DFT results

At the r2SCAN+rVV10 level, the band of the Si-O stretch of OH bonded to Hf and Si (mixed with the motion of the slab's own bonds; bend of OH bonded to Si; 2 modes per cell) at the reacting site after the step O-HfCl3* + N2H4 → O-HfCl2(NHNH2)* + HCl (earlier: HfCl4 binds at O-H and loses Cl as HCl) on (101)-oriented alpha-cristobalite SiO₂ with 4.9 Q3 Si-OH surface sites per nm² (cell covering 1.6 square nanometres) (remark: not checked against measurements; the product may have lower forms; less sure, as it couples to atoms that were held) shows an infrared intensity (per cell, field normal to the surface) of 47 km/mol.